Ag2ZnSiS4 [I-42m] was studied in DFT-r2SCAN, where its lowest q = 0 optical phonon frequency ν$_{opt}$ (minus sign if imaginary) equals 47.33 1/cm, its average lattice thermal conductivity at room temperature equals 0.998 W/m·K, its lattice thermal conductivity perpendicular to the c axis at room temperature equals 1.167 W/m·K and its mean κ$_{lat}$ of the monoisotopic crystal at room temperature equals 1.005 W/m·K.